Simulation summary

Task: estimate the r²SCAN result for BaAuInGa2 [Imm2].
Answer: magnitude of the In quadrupole coupling constant 173 MHz and highest In NQR frequency 28.8 MHz

Task: estimate the r²SCAN+rVV10 result for Rb8As2Te [Immm].
Answer: energy above the convex hull 0.0 meV/atom, atomisation energy per atom 2.02 eV/atom, volumetric mass density 3.62 g/cc and heat of formation with spin-orbit effects included -0.631 eV/atom